{"formula": "GaN(10-10) surface without adsorbates", "case": "neutral In atom on Ga's site, surface cell area 1.32 nm²", "xc": "r²SCAN+rVV10", "mean length of the In atom's bonds to the host (in the top atomic layer) [Å]": 2.08, "mean length of the In atom's bonds to the host (in the second atomic layer) [Å]": 2.11, "mean length of the In atom's bonds to the host (in the third atomic layer) [Å]": 2.13, "mean length of the In atom's bonds to the host (in the fourth atomic layer) [Å]": 2.10, "mean length of the In atom's bonds to the host (in the sixth atomic layer) [Å]": 2.10}
{"formula": "adsorbate-free Ge(001)-(2×1)", "case": "neutral In atom on Ge's site, surface cell area 1.28 nm²", "xc": "r²SCAN+rVV10", "mean length of the In atom's bonds to the host (in the top atomic layer) [Å]": 2.68, "mean length of the In atom's bonds to the host (in the second atomic layer) [Å]": 2.67, "mean length of the In atom's bonds to the host (in the third atomic layer (between the dimer rows)) [Å]": 2.61, "mean length of the In atom's bonds to the host (in the fourth atomic layer (between the dimer rows)) [Å]": 2.59, "mean length of the In atom's bonds to the host (in the fourth atomic layer (under a dimer row)) [Å]": 2.59, "mean length of the In atom's bonds to the host (in the sixth atomic layer) [Å]": 2.57}
{"formula": "biaxially strained (−3.0%) clean Si(001)-(2×1)", "case": "reaction In (adatom) + Si (top layer) → In (top layer) + Si (adatom) (incorporation of an adatom), surface cell area 2.22 nm²", "xc": "r²SCAN+rVV10", "remark": "includes a rearrangement of the surface", "mean length of the In atom's bonds to the host (as an adatom) [Å]": 2.71}
{"formula": "H-covered AlN(0001)", "case": "neutral In atom on Al's site, H on three top atoms in four, 1.00 nm² cell", "xc": "r²SCAN+rVV10", "remark": "includes a rearrangement of the surface", "mean length of the In atom's bonds to the host (in the top atomic layer (a covered site)) [Å]": 2.19, "mean length of the In atom's bonds to the host (in the top atomic layer (a threefold site)) [Å]": 2.09, "mean length of the In atom's bonds to the host (in the third atomic layer) [Å]": 2.12, "mean length of the In atom's bonds to the host (in the fifth atomic layer) [Å]": 2.11}